Calculated properties

reaction Ni(CO)4* → Ni(CO)3* + CO* on Ni-terminated δ-Ni2Si(100) (axes b < a < c) precovered with 2.9 N(CH3)2 per nm², lateral cell area: 1.05 nm² | harmonic transition-state theory on optB88-vdW//rev-vdW-DF2 (remark: the same calculation in rev-vdW-DF2 missed its lab check on clean surfaces' barriers; the layer rearranges into a higher form than its reference, and a lower one may exist; the saddle is mainly another motion than the bond's breaking; may be too fast, as any rise to the separated fragments isn't counted) | log10 γ (reaction probability per gas-phase collision with the surface, no blocking by the layer, 300 °C) 0.0